First-principles data

When WRe4Al [F-43m] is calculated with r²SCAN, the bulk modulus B0 is 296 GPa.
We ran PBEsol on MgZn4STe4 [I-4m2] and found that its bulk modulus B0 is 52 GPa.
When antifluorite Li2Se is calculated with LDA, the bulk modulus B0 is 38 GPa.
We ran PET-OMat-S (machine-learned potential) on Cd2V3O8 [C2/m] and found that its bulk modulus B0 is 131 GPa.
We ran PBEsol on NaTi2Cl6 [P-31m] (remark: doubtful: it relaxed to a cell whose proportions differ from the given one's by over 8%) and found that its bulk modulus B0 is 26 GPa.
When Mg2HfPb [P4/mmm] is calculated with MACE-MPA-0 (machine-learned potential), the bulk modulus B0 is 63 GPa.
We ran MACE-MPA-0 (machine-learned potential) on Ta2IrCo3Ni2 [Cmmm] and found that its bulk modulus B0 is 266 GPa.
When Pb2CdSnS4 [R3m] is calculated with PET-MAD-S 1.6 (machine-learned potential), the bulk modulus B0 is 60 GPa.
When MgAu2Ga [Fm-3m] is calculated with PBEsol, the bulk modulus B0 is 105 GPa.
We ran PET-OMat-S (machine-learned potential) on MoPt5 [P4/mmm] and found that its bulk modulus B0 is 242 GPa.
We ran r²SCAN on CoCN2 [P63/mmc] and found that its bulk modulus B0 is 178 GPa.
We ran MACE-MPA-0 (machine-learned potential) on Ga3AlAsBi3 [Pmm2] (keeping the Ga3AlPBi3 lattice) and found that its bulk modulus B0 is 52 GPa.